Calculations on TaRaO$_{3}$ (space group Pm$\bar{3}$m, No. 221) with r²SCAN yield a density of 10.68 g/cm3, an energy relative to the most stable decomposition products of 59 meV/atom, a cohesive energy per atom of 6.62 eV atom⁻¹ and a DOS at E$_{F}$ of 0.24 per eV per atom.
With HSE06, we obtain for Al$_{2}$CuAsSe$_{2}$ (space group I$\bar{4}$m2, No. 119) a formation enthalpy of -0.7 eV atom⁻¹.